First-principles data

1. the Σ5 (001) twist grain boundary in bcc W: DFT-r2SCAN shortest W-W distance 2.59 Å